With one-shot HSE06 on r2SCAN+rVV10 orbitals and geometries, we obtain for a free-standing (001) slab of monoclinic (P21/c) HfO2 with 6 cation layers (2×1 cell, bare, 1 Mg_Hf + 1 V_O per 53 Å² cell, dopants in the second cation layer) (remark: the same calculation in r2SCAN+rVV10 missed its lab check) a segregation energy from the film's middle (negative if favorable) of -1.012 eV per Mg.